First-principles data

1. magnesium chromate(VI) [C2/m]: DFT (r2SCAN) density 3.15 g cm⁻³, formation energy with respect to competing phases 14 meV atom⁻¹, energy of cohesion 5.02 eV per atom
2. GdBi7MnGe7Te20 [Cm]: r2SCAN+rVV10 density 7.02 g cm⁻³, formation energy with respect to competing phases 40 meV atom⁻¹, energy of cohesion 3.16 eV per atom
3. Cu3Ga7Al4(NH3)4Se18 [C2]: rev-vdW-DF2 density 4.31 g cm⁻³, formation energy with respect to competing phases 6 meV atom⁻¹
4. Ti8CdB14Sb [P-3m1]: DFT (r2SCAN) density 5.22 g cm⁻³, formation energy with respect to competing phases 39 meV atom⁻¹, energy of cohesion 6.31 eV per atom, total DOS at the Fermi energy 0.18 per eV per atom